Relaxed structures from a DFT study of these cases:
- a Si dangling bond (backed by three N) with P in place of the Si near the interface of Si3N4 on the polar faces of Al0.25Ga0.75N
- a Si dangling bond (backed by three N) near the interface of Si3N4 on the polar faces of Al0.25Ga0.75N

They can include metastable forms and reference structures, such as a clean host or a free molecule. Learned potentials proposed many of the starting structures, and made any amorphous part.

A periodic cell (Al20Ga55H20N146PSi49, charge -1, net moment 1 μB), relaxed in r2SCAN:
291
Lattice="11.4786 0 0 -0.4415 11.4701 0 -0.3003 -0.2072 23.7841" pbc="T T T"
H 7.268 10.335 0.028
N 10.213 1.199 0.519
N 9.23 4.383 0.648
N 0.051 6.638 0.561
N 7.008 1.971 0.82
N 3.879 2.726 0.83
N 6.021 5.044 0.795
N 2.124 8.908 0.849
N 10.561 9.684 0.828
N 4.31 11.089 0.778
N 0.846 3.537 0.903
N 8.301 7.366 0.902
N 5.237 8.062 0.925
N 1.644 0.429 0.955
N 3.089 5.82 1.015
N 7.471 10.422 1.014
Ga 8.754 2.509 1.228
Ga 7.833 5.542 1.345
Ga 10.134 7.852 1.324
Al 9.248 10.973 1.324
Ga 6.539 0.278 1.434
Ga 3.374 0.913 1.423
Al 0.424 1.698 1.374
Ga 5.718 3.205 1.375
Ga 10.983 4.866 1.401
Ga 1.78 7.064 1.397
Al 0.839 10.198 1.412
Ga 2.635 4.095 1.503
Al 4.75 6.299 1.478
Ga 6.988 8.628 1.535
Ga 3.899 9.348 1.497
N 9.227 10.942 3.242
N 0.363 1.763 3.288
N 8.798 2.52 3.255
N 10.973 4.85 3.319
N 7.826 5.545 3.315
N 10.099 7.847 3.29
N 0.857 10.086 3.327
N 6.527 0.206 3.384
N 3.494 0.965 3.381
N 5.67 3.326 3.358
N 2.596 4.06 3.445
N 4.821 6.349 3.4
N 1.73 7.127 3.395
N 6.946 8.618 3.449
N 3.892 9.332 3.427
Ga 1.689 0.454 3.917
Ga 10.098 1.25 3.941
Ga 7.004 2.021 3.917
Ga 9.198 4.297 3.93
Al 3.043 5.843 3.932
Ga 8.325 7.332 3.95
Ga 10.543 9.652 3.927
Ga 3.922 2.757 3.996
Ga 0.813 3.527 3.971
Al 6.094 5.065 3.952
Ga -0.039 6.616 3.992
Al 5.214 8.093 4.018
Al 2.133 8.869 4.001
Ga 7.455 10.435 3.968
Ga 4.342 11.153 4.034
N 6.105 5.053 5.849
N 1.69 0.469 5.895
N 10.094 1.235 5.898
N 6.986 1.964 5.9
N 3.895 2.757 5.941
N 0.77 3.553 5.928
N 9.246 4.31 5.892
N 2.991 5.856 5.861
N -0.039 6.567 5.946
N 8.328 7.364 5.898
N 5.185 8.144 5.898
N 2.157 8.865 5.904
N 10.53 9.659 5.882
N 7.418 10.462 5.923
N 4.363 11.139 5.989
Al 6.543 0.222 6.526
Ga 8.756 2.509 6.504
Ga 5.671 3.269 6.526
Ga 2.566 4.061 6.52
Al 10.973 4.81 6.518
Ga 7.869 5.565 6.488
Ga 4.771 6.329 6.508
Al 1.712 7.107 6.491
Ga 10.101 7.881 6.524
Ga 6.973 8.649 6.497
Al 3.885 9.377 6.524
Ga 0.823 10.155 6.549
Ga 9.205 10.924 6.54
Ga 3.448 0.972 6.564
Ga 0.38 1.747 6.556
N 6.526 0.225 8.433
N 10.978 4.801 8.417
N 7.814 5.563 8.427
N 1.71 7.11 8.382
N 6.933 8.634 8.444
N 3.907 9.34 8.414
N 3.409 1.011 8.527
N 0.405 1.71 8.53
N 8.747 2.512 8.45
N 5.622 3.294 8.488
N 2.599 4.017 8.484
N 4.816 6.325 8.472
N 10.09 7.922 8.469
N 0.831 10.203 8.524
N 9.2 10.924 8.494
Ga 9.185 4.321 9.025
Al 6.094 5.042 9.044
Ga -0.056 6.615 9.022
Ga 8.3 7.369 9.011
Al 5.208 8.101 9.023
Ga 10.074 1.245 9.107
Ga 6.97 2.008 9.087
Al 3.887 2.768 9.097
Ga 0.828 3.528 9.129
Ga 3.006 5.828 9.083
Ga 2.138 8.87 9.115
Ga 7.416 10.416 9.08
Ga 4.297 11.145 9.061
Al 1.705 0.464 9.168
Ga 10.545 9.702 9.19
N 9.173 4.322 10.949
N 6.107 5.012 10.936
N -0.043 6.657 10.944
N 8.321 7.391 10.919
N 5.188 8.102 10.909
N 3.886 2.776 10.995
N 2.94 5.858 11.029
N 7.413 10.419 11.042
N 4.244 11.061 10.999
N 1.669 0.466 11.092
N 10.05 1.306 11.053
N 7.023 1.991 11.06
N 0.796 3.506 11.13
N 2.155 8.823 11.083
N 10.537 9.766 11.21
Ga 10.944 4.881 11.521
Ga 4.76 6.286 11.544
Ga 6.448 0.177 11.584
Al 0.334 1.716 11.649
Al 8.768 2.589 11.579
Ga 5.651 3.24 11.629
Ga 7.837 5.631 11.578
Ga 10.072 7.912 11.606
Ga 6.96 8.605 11.561
Al 3.906 9.282 11.604
Ga 3.459 0.981 11.703
Al 1.642 7.085 11.675
Ga 2.584 4.071 11.771
Ga 9.11 11.036 11.759
Ga 0.917 10.134 11.877
H 0.212 1.498 13.226
H 3.708 1.135 13.281
N 6.073 0.01 13.409
N 8.924 2.954 13.388
N 10.758 5.222 13.442
N 4.977 6.129 13.436
N 6.942 8.289 13.444
N 8.037 5.776 13.492
N 1.344 7.179 13.541
N 9.947 7.834 13.498
N 4.014 8.716 13.545
N 2.928 4.296 13.637
N 5.549 3.152 13.714
N 9 0.006 13.802
N 1.513 9.863 13.825
H 6.52 3.399 13.94
H -0.046 4.556 13.858
Si 9.119 4.582 13.93
H 4.22 9.646 13.948
Si 8.352 7.421 14.012
Si 5.445 7.637 14.037
Si -0.259 6.86 14.122
Si 4.528 4.675 14.195
H 0.426 2.649 14.253
Si 2.331 8.374 14.309
Si 5.563 1.338 14.437
H 9.297 10.984 14.361
Si 6.93 11.18 14.479
Si 8.805 1.729 14.566
N 0.525 3.398 14.951
N 7.229 1.384 15.134
Si 2.146 3.91 15.098
Si 0.84 10.619 15.137
N 1.479 0.819 15.421
N 9.191 4.342 15.596
N 10.611 10.677 15.557
N 4.613 0.446 15.738
N 3.332 2.738 15.671
N 5.629 7.658 15.747
N 8.412 7.835 15.721
N 10.054 1.858 15.789
N 6.553 10.156 15.764
N 4.676 4.851 15.919
N -0.443 6.79 15.874
Si 10.608 3.475 15.984
N 2.738 8.083 15.981
Si -0.143 0.828 16.169
Si 2.996 1.19 16.159
H 9.007 5.109 16.23
N 1.923 5.277 16.209
Si 6.986 8.569 16.307
Si 4.301 7.939 16.73
Si 4.504 3.357 16.799
Si 9.731 7.554 16.788
N 1.212 10.03 16.776
Si 5.23 10.843 16.751
H 6.395 2.069 16.875
Si 3.412 5.408 17.042
Si 0.491 5.785 16.99
Si -0.441 10.211 17.176
N -0.365 4.173 17.434
N 4.19 9.584 17.358
N 5.635 2.334 17.504
Si 2.458 9.178 17.458
N 2.615 1.365 17.821
H 6.744 5.966 17.76
N 10.225 8.921 17.802
N -0.224 0.352 17.892
N 3.949 6.746 17.927
N 6.803 0.08 18
N 3.456 4.007 18
N 9.315 6.401 17.98
N 7.045 8.743 18.015
H 2.074 0.626 18.239
H 8.951 2.072 18.295
N 0.538 6.792 18.416
Si 7.835 5.854 18.739
Si 7.328 10.334 18.741
Si 2.763 2.745 18.845
Si 10.133 3.926 18.848
Si 5.808 1.229 18.934
N 8.433 4.295 19.04
N 9.505 2.177 19.157
Si 10.519 6.504 19.22
N 2.078 8.874 19.196
Si 10.352 0.634 19.374
N 8.949 10.649 19.402
Si 10.089 9.282 19.52
Si 6.488 8.077 19.599
Si 4.181 6.3 19.671
N 4.936 -0.135 19.785
Si 1.527 7.312 19.793
N 4.021 2.33 19.936
N 1.391 3.05 19.875
N 10.965 4.97 19.924
N 5.223 5.045 19.976
N 6.488 2.343 20.069
N 2.461 5.907 20.096
N 7.493 6.819 20.15
N 4.853 7.951 20.105
Si 7.942 3.15 20.225
N 9.895 7.76 20.191
N 6.645 9.724 20.191
N 2.188 0.36 20.395
N -0.024 9.915 20.433
Si 5.167 3.496 20.548
Si 1.17 4.69 20.489
Si 1.737 10.095 20.456
Si 3.84 0.788 20.648
Si 4.77 9.706 20.661
Si 1.173 1.628 20.945
N 11.024 0.936 21.022
H -0.393 10.696 20.988
Si 8.695 7.328 21.345
N 0.685 7.415 21.444
H 0.126 8.265 21.422
N 3.129 9.86 21.573
N 7.955 3.593 21.791
Si 7.283 10.073 21.782
N 8.429 0.267 22.05
N 0.848 4.869 22.213
N 9.588 5.998 22.227
N 8.225 8.721 22.194
N 4.162 0.949 22.323
N 4.653 3.63 22.262
N 5.545 10.132 22.268
H 7.634 0.824 22.39
Si 9.88 1.266 22.439
N 1.793 2.311 22.418
N 10.413 2.979 22.48
Si -0.139 6.254 22.52
Si 9.177 4.272 22.633
P 5.352 5.097 22.83
Si 4.069 10.821 22.807
Si 3.533 2.427 22.884
Si 0.551 3.371 22.962
H 1.903 8.675 23.611
H 10.194 9.452 23.587
H 7.95 7.356 23.679
H 4.954 7.879 23.685

A periodic cell (Al20Ga55H20N146PSi49, charge +2), relaxed in HSE06:
291
Lattice="11.4786 0 0 -0.4415 11.4701 0 -0.3003 -0.2072 23.7841" pbc="T T T"
N 6.929 2.547 0.4
N 10.148 1.236 0.468
N 0.037 6.655 0.518
N 9.228 4.469 0.675
N 6.135 4.987 0.672
N 0.746 3.53 0.834
N 5.24 8.047 0.844
N 2.1 8.907 0.816
N 10.531 9.705 0.806
N 4.264 11.06 0.753
N 1.592 0.422 0.925
N 3.795 2.698 0.855
N 3.088 5.794 0.912
N 8.298 7.4 0.889
N 7.444 10.474 0.959
Ga 8.78 2.6 1.183
Al 4.764 6.262 1.338
Ga 10.137 7.879 1.322
Al 9.239 11 1.312
Ga 6.416 0.095 1.433
Al 0.38 1.695 1.357
Ga 10.989 4.915 1.4
Ga 7.858 5.61 1.43
Ga 1.785 7.053 1.356
Al 0.808 10.194 1.406
Ga 3.3 0.878 1.452
Ga 2.542 4.106 1.46
Ga 6.976 8.632 1.511
Ga 3.864 9.286 1.482
Ga 5.513 3.238 1.587
N 8.732 2.521 3.165
N 9.205 10.95 3.215
N 6.503 0.257 3.305
N 0.335 1.769 3.263
N 10.955 4.855 3.302
N 7.812 5.563 3.341
N 4.831 6.327 3.293
N 1.73 7.116 3.345
N 10.093 7.85 3.275
N 0.846 10.083 3.31
N 3.465 0.959 3.379
N 5.638 3.319 3.429
N 2.565 4.061 3.397
N 6.933 8.637 3.411
N 3.889 9.326 3.395
Ga 1.651 0.446 3.933
Ga 10.073 1.255 3.921
Ga 9.188 4.302 3.931
Al 3.041 5.838 3.908
Ga 10.534 9.654 3.928
Ga 6.998 2.026 3.972
Ga 3.842 2.748 4.04
Ga 0.787 3.532 3.974
Al 6.082 5.094 3.983
Ga -0.04 6.62 3.993
Ga 8.324 7.361 3.97
Al 5.206 8.077 3.99
Al 2.122 8.857 3.99
Ga 7.451 10.443 3.961
Ga 4.306 11.147 4.039
N 2.996 5.85 5.829
N 1.679 0.465 5.888
N 10.077 1.241 5.865
N 6.978 1.96 5.899
N 3.877 2.752 5.949
N 0.765 3.551 5.915
N 9.237 4.3 5.872
N 6.096 5.052 5.851
N -0.041 6.567 5.931
N 8.323 7.37 5.894
N 5.183 8.13 5.864
N 2.154 8.859 5.883
N 10.521 9.661 5.868
N 7.402 10.468 5.893
N 4.361 11.135 5.967
Al 6.535 0.215 6.546
Ga 8.757 2.508 6.525
Ga 5.654 3.271 6.547
Ga 2.553 4.066 6.539
Al 10.971 4.809 6.52
Ga 7.866 5.567 6.498
Ga 4.762 6.329 6.524
Al 1.716 7.099 6.491
Ga 10.103 7.882 6.534
Ga 6.961 8.648 6.502
Al 3.886 9.363 6.52
Ga 9.198 10.927 6.538
Ga 3.436 0.963 6.583
Ga 0.369 1.745 6.56
Ga 0.818 10.148 6.554
N 6.529 0.219 8.434
N 10.982 4.793 8.41
N 7.822 5.556 8.424
N 1.721 7.097 8.375
N 6.938 8.631 8.437
N 3.917 9.331 8.403
N 3.416 1 8.528
N 0.407 1.703 8.52
N 8.75 2.506 8.452
N 5.625 3.287 8.489
N 2.603 4.013 8.485
N 4.82 6.319 8.471
N 10.098 7.914 8.467
N 0.838 10.192 8.515
N 9.202 10.919 8.481
Ga 9.193 4.315 9.036
Ga -0.045 6.605 9.027
Ga 8.307 7.363 9.019
Al 5.217 8.093 9.034
Ga 10.081 1.237 9.116
Ga 6.974 2.001 9.102
Al 3.889 2.761 9.113
Ga 0.833 3.519 9.138
Al 6.102 5.037 9.057
Ga 3.014 5.819 9.102
Ga 2.148 8.858 9.113
Ga 7.421 10.411 9.091
Ga 4.303 11.132 9.076
Al 1.707 0.454 9.173
Ga 10.551 9.696 9.193
N 6.125 5 10.945
N -0.021 6.641 10.947
N 8.339 7.38 10.923
N 5.209 8.084 10.918
N 3.899 2.766 11.008
N 9.192 4.312 10.954
N 2.962 5.841 11.044
N 7.428 10.411 11.048
N 4.262 11.046 11.009
N 1.682 0.452 11.091
N 10.065 1.295 11.053
N 7.035 1.98 11.064
N 0.816 3.497 11.129
N 2.175 8.807 11.076
N 10.553 9.754 11.206
Ga 10.965 4.866 11.531
Ga 6.462 0.166 11.598
Al 8.784 2.578 11.584
Ga 5.666 3.229 11.636
Ga 7.858 5.619 11.586
Ga 4.78 6.27 11.565
Ga 10.095 7.899 11.605
Ga 6.98 8.594 11.57
Al 3.924 9.263 11.608
Ga 3.471 0.966 11.712
Al 0.35 1.709 11.654
Al 1.666 7.073 11.68
Ga 2.601 4.058 11.793
Ga 9.129 11.026 11.76
Ga 0.94 10.117 11.868
H 0.241 1.507 13.235
H 3.707 1.119 13.294
N 6.1 0.021 13.432
N 8.946 2.941 13.389
N 10.8 5.195 13.458
N 8.079 5.762 13.497
N 5.011 6.097 13.461
N 9.99 7.808 13.497
N 6.977 8.272 13.456
N 1.391 7.157 13.553
N 4.057 8.683 13.559
N 5.575 3.135 13.741
N 2.953 4.271 13.674
N 9.026 0.002 13.811
N 1.579 9.838 13.819
H -0.013 4.532 13.879
Si 9.154 4.561 13.933
H 4.266 9.617 13.946
H 6.546 3.39 13.951
Si 8.395 7.403 14.005
Si 5.487 7.607 14.044
Si -0.215 6.836 14.116
Si 4.555 4.648 14.225
H 0.455 2.657 14.319
Si 2.383 8.348 14.317
H 9.325 10.98 14.36
Si 5.619 1.351 14.459
Si 6.963 11.189 14.491
Si 8.848 1.723 14.573
N 0.561 3.391 15.028
Si 2.182 3.901 15.141
Si 0.914 10.618 15.116
N 7.269 1.384 15.161
N 1.546 0.817 15.417
N 10.688 10.664 15.533
N 9.206 4.318 15.602
N 3.381 2.748 15.737
N 8.466 7.845 15.715
N 4.671 0.477 15.784
N 10.103 1.84 15.78
N 5.69 7.647 15.758
N 6.593 10.172 15.789
N -0.383 6.782 15.872
Si 10.617 3.463 16.033
N 4.712 4.839 15.961
N 2.814 8.046 16.014
Si -0.086 0.818 16.142
Si 3.045 1.188 16.176
H 9.041 5.113 16.202
N 1.956 5.243 16.283
Si 7.038 8.581 16.283
Si 9.809 7.578 16.744
Si 4.379 7.928 16.753
N 1.294 10.029 16.754
Si 5.273 10.858 16.767
H 6.421 2.047 16.91
Si 4.553 3.35 16.855
Si 0.495 5.75 17.01
Si 3.453 5.394 17.071
Si -0.356 10.202 17.147
Si 2.516 9.162 17.439
N 4.253 9.575 17.393
N 11.061 4.217 17.481
N 5.719 2.366 17.586
H 6.805 6.03 17.724
N 2.659 1.364 17.844
N 10.308 8.914 17.785
N -0.133 0.318 17.868
N 6.867 0.112 18.023
N 9.399 6.434 17.951
N 4.065 6.704 17.969
N 7.091 8.756 18.006
N 3.536 4.012 18.096
H 2.08 0.633 18.231
N 0.606 6.744 18.449
H 8.786 2.143 18.46
Si 7.937 6.002 18.666
Si 7.384 10.35 18.716
Si 2.684 2.758 18.83
Si 10.079 3.89 18.922
Si 5.958 1.271 18.984
N 9.646 2.211 18.998
Si 10.569 6.522 19.228
N 2.115 8.846 19.179
Si 10.37 0.685 19.267
N 8.366 4.452 19.265
N 8.983 10.67 19.354
Si 10.117 9.301 19.476
Si 6.498 8.126 19.561
Si 4.272 6.285 19.685
N 4.991 -0.012 19.816
N 1.265 3.039 19.814
Si 1.608 7.27 19.782
N 10.928 4.993 19.95
N 5.428 4.921 20.103
N 2.565 5.863 20.14
N 7.49 6.865 20.12
N 4.897 7.929 20.132
N 3.718 2.389 20.153
N 6.394 2.486 20.216
N 9.897 7.784 20.172
N 6.631 9.762 20.156
Si 7.085 4.066 20.292
N 2.148 0.322 20.367
N -0.02 9.893 20.434
Si 1.719 10.063 20.406
Si 1.12 4.67 20.462
Si 4.786 9.741 20.629
Si 3.771 0.763 20.659
Si 4.926 3.377 20.655
Si 1.139 1.61 20.895
N 11.001 0.942 21.004
H -0.378 10.697 20.959
Si 8.689 7.395 21.31
H 0.155 8.236 21.346
N 0.696 7.374 21.401
N 3.144 9.861 21.499
Si 7.265 10.096 21.743
N 8.375 0.289 21.978
H 7.551 0.887 22.054
N 7.383 4.133 22.128
N 0.778 4.84 22.185
N 9.53 6.028 22.202
N 8.202 8.759 22.181
N 5.533 10.144 22.249
Si 9.817 1.262 22.341
N 4.043 0.882 22.355
N 1.698 2.318 22.394
N 10.142 3.036 22.384
N 4.767 3.447 22.396
Si -0.164 6.252 22.477
Si 9.038 4.408 22.693
Si 4.03 10.776 22.77
Si 3.419 2.341 22.915
Si 0.395 3.362 22.896
P 6.183 3.674 23.206
H 4.972 7.94 23.611
H 1.864 8.68 23.58
H 10.179 9.472 23.567
H 7.951 7.35 23.662
H 6.981 10.14 23.755

A periodic cell (Al20Ga55H20N146PSi49, charge +1, net moment 1 μB), relaxed in HSE06:
291
Lattice="11.4786 0 0 -0.4415 11.4701 0 -0.3003 -0.2072 23.7841" pbc="T T T"
H 7.308 10.311 0.012
N 10.195 1.203 0.473
N 0.03 6.629 0.527
N 9.17 4.404 0.681
N 6.108 5.008 0.677
N 6.994 1.974 0.777
N 3.827 2.715 0.831
N 0.748 3.521 0.832
N 2.122 8.897 0.834
N 10.562 9.682 0.82
N 4.304 11.073 0.767
N 1.634 0.416 0.938
N 3.094 5.798 0.92
N 8.304 7.378 0.907
N 5.247 8.035 0.884
N 7.473 10.419 1
Ga 8.745 2.485 1.254
Ga 10.142 7.864 1.336
Al 9.253 10.967 1.321
Ga 6.54 0.264 1.419
Ga 3.356 0.879 1.443
Al 0.404 1.675 1.358
Ga 5.676 3.136 1.411
Ga 10.957 4.873 1.399
Ga 7.865 5.59 1.439
Al 4.739 6.284 1.431
Ga 1.785 7.049 1.363
Al 0.838 10.189 1.417
Ga 2.57 4.097 1.46
Ga 6.986 8.633 1.54
Ga 3.898 9.325 1.488
N 8.789 2.512 3.248
N 9.227 10.936 3.233
N 0.358 1.754 3.269
N 5.661 3.323 3.34
N 10.96 4.845 3.305
N 7.816 5.545 3.346
N 4.827 6.322 3.341
N 10.101 7.839 3.289
N 0.861 10.075 3.322
N 6.526 0.205 3.362
N 3.493 0.953 3.379
N 2.573 4.056 3.397
N 1.734 7.107 3.356
N 6.946 8.612 3.442
N 3.898 9.316 3.409
Ga 1.684 0.443 3.924
Ga 10.099 1.238 3.945
Ga 7 2.008 3.936
Al 3.038 5.827 3.923
Ga 10.547 9.647 3.933
Ga 3.896 2.753 3.991
Ga 0.8 3.518 3.968
Ga 9.2 4.283 3.95
Al 6.085 5.056 3.971
Ga -0.033 6.607 3.992
Ga 8.329 7.344 3.977
Al 5.215 8.076 4.008
Al 2.138 8.851 3.993
Ga 7.453 10.434 3.97
Ga 4.345 11.139 4.034
N 6.105 5.041 5.849
N 3 5.841 5.841
N 1.693 0.459 5.89
N 10.095 1.226 5.891
N 6.985 1.957 5.897
N 3.894 2.749 5.924
N 0.774 3.542 5.917
N 9.248 4.299 5.894
N -0.031 6.557 5.937
N 8.333 7.356 5.907
N 5.191 8.123 5.883
N 2.163 8.849 5.891
N 10.535 9.649 5.879
N 7.421 10.453 5.917
N 4.368 11.126 5.979
Al 6.546 0.209 6.533
Ga 8.761 2.496 6.515
Ga 5.666 3.257 6.536
Ga 2.568 4.05 6.524
Al 10.981 4.8 6.523
Ga 7.871 5.556 6.499
Ga 4.773 6.318 6.518
Al 1.722 7.092 6.492
Ga 10.112 7.871 6.534
Ga 6.973 8.641 6.505
Al 3.893 9.36 6.522
Ga 0.831 10.143 6.55
Ga 9.21 10.914 6.545
Ga 3.452 0.961 6.566
Ga 0.384 1.735 6.56
N 6.536 0.214 8.434
N 10.989 4.787 8.417
N 7.825 5.55 8.431
N 1.726 7.092 8.379
N 6.944 8.623 8.445
N 3.922 9.325 8.41
N 3.423 0.999 8.523
N 0.416 1.698 8.526
N 8.756 2.499 8.453
N 5.63 3.282 8.489
N 2.61 4.005 8.48
N 4.825 6.312 8.472
N 10.104 7.907 8.472
N 0.846 10.188 8.519
N 9.21 10.912 8.493
Ga 9.198 4.307 9.03
Ga -0.04 6.6 9.026
Ga 8.312 7.357 9.017
Al 5.221 8.087 9.03
Ga 10.087 1.233 9.111
Ga 6.98 1.996 9.093
Al 3.896 2.756 9.105
Ga 0.842 3.513 9.132
Al 6.105 5.03 9.053
Ga 3.02 5.812 9.093
Ga 2.153 8.854 9.11
Ga 7.426 10.406 9.085
Ga 4.31 11.13 9.065
Al 1.716 0.451 9.168
Ga 10.558 9.691 9.19
N 6.126 4.998 10.945
N -0.02 6.639 10.949
N 8.34 7.378 10.924
N 5.209 8.081 10.917
N 3.9 2.763 11.004
N 9.194 4.31 10.953
N 2.963 5.839 11.039
N 7.429 10.408 11.048
N 4.264 11.044 11.004
N 1.687 0.451 11.091
N 10.068 1.293 11.053
N 7.036 1.978 11.063
N 0.818 3.495 11.128
N 2.175 8.805 11.078
N 10.556 9.752 11.208
Ga 10.966 4.863 11.526
Ga 6.464 0.164 11.592
Al 0.353 1.707 11.649
Al 8.785 2.576 11.579
Ga 5.668 3.227 11.629
Ga 7.859 5.617 11.581
Ga 4.781 6.268 11.559
Ga 10.096 7.897 11.602
Ga 6.981 8.592 11.565
Al 3.924 9.262 11.601
Ga 3.476 0.964 11.705
Al 1.667 7.07 11.676
Ga 2.602 4.056 11.785
Ga 9.13 11.024 11.752
Ga 0.94 10.116 11.864
H 0.24 1.51 13.23
H 3.72 1.123 13.29
N 6.094 0.02 13.426
N 8.94 2.943 13.386
N 10.794 5.197 13.455
N 8.073 5.765 13.495
N 5.006 6.099 13.458
N 9.984 7.811 13.496
N 6.972 8.274 13.454
N 1.386 7.156 13.55
N 4.051 8.685 13.556
N 5.568 3.137 13.737
N 2.946 4.276 13.666
N 9.018 0.004 13.811
N 1.568 9.836 13.82
H -0.02 4.534 13.876
Si 9.149 4.564 13.928
H 4.259 9.619 13.943
H 6.538 3.39 13.95
Si 8.389 7.407 14.004
Si 5.481 7.61 14.041
Si -0.221 6.839 14.112
Si 4.547 4.65 14.219
H 0.447 2.654 14.31
Si 2.376 8.349 14.313
Si 5.606 1.351 14.449
H 9.315 10.982 14.361
Si 6.953 11.192 14.488
Si 8.838 1.725 14.569
N 0.552 3.391 15.018
Si 2.171 3.906 15.131
Si 0.898 10.61 15.116
N 7.258 1.387 15.154
N 1.528 0.811 15.398
N 10.673 10.659 15.538
N 9.199 4.32 15.597
N 3.365 2.748 15.723
N 8.458 7.855 15.713
N 4.659 0.478 15.775
N 10.094 1.842 15.774
N 5.681 7.653 15.755
N 6.582 10.178 15.788
N -0.39 6.792 15.869
Si 10.611 3.464 16.026
N 4.698 4.839 15.955
N 2.802 8.053 16.01
Si -0.099 0.816 16.139
Si 3.027 1.185 16.156
H 9.037 5.115 16.197
N 1.942 5.25 16.27
Si 7.028 8.588 16.285
Si 9.802 7.59 16.743
Si 4.366 7.937 16.744
Si 4.533 3.348 16.846
N 1.281 10.031 16.757
Si 5.264 10.866 16.768
H 6.405 2.052 16.907
Si 0.483 5.755 17.007
Si 3.438 5.398 17.062
Si -0.369 10.207 17.154
Si 2.504 9.165 17.446
N 4.24 9.581 17.387
N 11.055 4.221 17.471
N 5.696 2.365 17.579
H 6.799 6.051 17.696
N 2.616 1.363 17.813
N 10.296 8.92 17.792
N -0.149 0.322 17.867
N 9.394 6.442 17.941
N 6.856 0.12 18.024
N 4.047 6.712 17.956
N 7.078 8.766 18.007
N 3.509 4.013 18.081
H 2.052 0.627 18.21
N 0.594 6.75 18.446
H 8.771 2.143 18.454
Si 7.926 6.013 18.643
Si 7.371 10.358 18.725
Si 2.655 2.749 18.805
Si 10.06 3.895 18.908
Si 5.936 1.277 18.988
N 9.635 2.216 18.985
N 8.348 4.451 19.215
Si 10.556 6.524 19.225
N 2.102 8.85 19.188
Si 10.357 0.692 19.276
N 8.972 10.677 19.362
Si 10.104 9.304 19.488
Si 6.487 8.133 19.567
Si 4.247 6.31 19.671
N 4.982 -0.018 19.807
N 1.256 3.041 19.809
Si 1.587 7.275 19.79
N 10.911 4.992 19.938
N 3.727 2.353 20.074
N 5.406 4.939 20.06
N 2.551 5.871 20.135
N 7.479 6.862 20.104
N 4.883 7.94 20.13
N 6.373 2.513 20.205
N 9.883 7.782 20.173
N 6.628 9.764 20.164
Si 7.072 4.086 20.259
N 2.132 0.328 20.364
N -0.032 9.894 20.445
Si 1.711 10.072 20.42
Si 1.101 4.668 20.461
Si 4.887 3.383 20.585
Si 4.78 9.763 20.645
Si 3.762 0.752 20.658
Si 1.119 1.611 20.895
N 10.982 0.945 21.004
H -0.39 10.704 20.962
Si 8.675 7.381 21.314
N 0.679 7.368 21.405
H 0.14 8.232 21.358
N 3.142 9.912 21.508
Si 7.255 10.096 21.762
N 8.368 0.277 22.025
N 7.299 4.306 22.068
N 0.758 4.832 22.178
N 9.516 6.021 22.212
N 8.179 8.739 22.177
N 5.528 10.159 22.249
N 4.075 0.948 22.336
N 4.605 3.618 22.304
H 7.571 0.808 22.392
Si 9.806 1.25 22.379
N 1.671 2.317 22.386
N 10.093 3.036 22.384
Si -0.183 6.241 22.49
Si 8.969 4.404 22.709
P 5.793 4.656 22.802
Si 4.052 10.829 22.804
Si 3.397 2.386 22.907
Si 0.362 3.357 22.896
H 1.887 8.679 23.598
H 10.215 9.459 23.582
H 7.956 7.346 23.683
H 4.977 7.911 23.65
